compound  case  theory  remark  solution energy (taking up HF and NH3 and giving off H2O) [eV per N]  change on doping in the vacuum-level step (face near the dopants minus far face) [eV]
freestanding (-111)-oriented monoclinic Hf0.5Zr0.5O2 (P21/c) thin film with a thickness of 6 cation layers  Hf and Zr in alternate planes, bare, doped with 1 N for O and 1 F for O per 44 Å² cell, dopants in the second cation layer  r2SCAN on r2SCAN+rVV10 geometries  not checked against measurements  1.540  0.09